Simulation summary

hydroxylated monoclinic HfO2(-111), with 2.3 terminal OH and 2.3 bridging OH per nm², C atom (in C3H7Cl2Si; bonded to 3 H and C) of the adsorbed product of the step O-H* + Si(nPr)Cl3 → O-Si(nPr)Cl2* + HCl, coverage 0.76 per nm²
functional: PBEsol ΔSCF on r2SCAN+rVV10 geometries
remark: not checked against measurements; the product may have lower forms
core-level C 1s binding-energy shift (relative to C bonded to 3 H and C in gaseous Si(nPr)Cl3): -1.34 eV

the aqueous cleavage of the Si-Si bond of SiH(OH)-SiH2 in the ring SiH(OH)(SiH2)4 (a cluster model of amorphous silicon) by HF, 3 further explicit waters, etchant at 1 mol/L, associative path
functional: ωB97M-V/SMD//B3LYP-D4
remark: this method missed its lab check
gas-phase electronic part of the Gibbs energy barrier at 25 °C: 58.3 kJ/mol
continuum solvation part of the Gibbs energy barrier at 25 °C: -46.5 kJ/mol
zero-point part of the Gibbs energy barrier at 25 °C: 5.2 kJ/mol
thermal enthalpy part of the Gibbs energy barrier at 25 °C: 1.1 kJ/mol
entropic (-TΔS) part of the Gibbs energy barrier at 25 °C: 48.0 kJ/mol

amorphous InZnO_x (In/Zn = 1/5), Zn atom (neighbours O at 1.95, 1.96 and 2.00 Å; nearest metal Zn at 2.69 Å; 1.85 Å from the defect) at an O vacancy (charge +1; the missing O was bonded to 4 Zn; nearest metals Zn at 1.8 Å, Zn at 1.9 Å, Zn at 2.0 Å, Zn at 2.5 Å and Zn at 3.2 Å)
functional: HSE06 on r2SCAN geometries
remark: not checked against measurements; a learned potential made the glass; the isotropic part lacks core polarization; this form is never the stable one in HSE06
isotropic ⁶⁷Zn hyperfine coupling: 123 MHz
principal ⁶⁷Zn hyperfine value (smallest in size): 115 MHz
principal ⁶⁷Zn hyperfine value (middle in size): 117 MHz
principal ⁶⁷Zn hyperfine value (largest in size): 139 MHz

electron-induced heterolytic dissociation Fe(CO)4(NH3) → Fe(CO)4⁻ + NH3⁺ in the gas phase
functional: r2SCAN-D4//ωB97X-D3(BJ)
remark: not checked against measurements; the double hybrid and the other functionals disagree
thermochemical threshold energy at 0 K: 8.49 eV